Simulation summary

When Bi4V2O11 (No. 8) is calculated with DFT-r2SCAN, the calculated least direct gap with spin-orbit coupling is 2.74 eV.
When HgCrCl2 (C2/m) is calculated with r2SCAN+U+rVV10, the electron mass within layers is 12 m_e, the electron density of states mass is 11 m_e, the effective density of conduction states at 300 K is 9.7e+20 per cm³, the distance to the next conduction band of its spin is 0.00 eV, the hole mass is 1.0 m_e and the hole mass within layers is 0.71 m_e.